Simulation summary

| formula | symmetry | method | remark | ΔHf [eV atom⁻¹] |
|---|---|---|---|---|
| VK3Te4 | I-43m | vdW-DF3-opt2 | - | -0.71 |
| Os7W6 | R-3m | PET-OMat-S (machine-learned potential) | - | 0.20 |
| SnZn2SiAs4 | Ama2 | HSE06 | doubtful: it includes the strain energy of another functional's geometry | -0.21 |
| Sc4SeSTe4 | Pm | r²SCAN+rVV10 | doubtful: it includes the strain energy of another functional's geometry | -1.59 |
| GaPt2Fe | P4/mmm | PET-OMat-S (machine-learned potential) | - | -0.37 |
| BiSnPd2Au | P3m1 | HSE06 | doubtful: it includes the strain energy of another functional's geometry | -0.08 |
| Al2Cu3Nb | P63/mmc | HSE06 | - | -0.19 |
| BiY3O6 | R-3 | r2SCAN | - | -3.21 |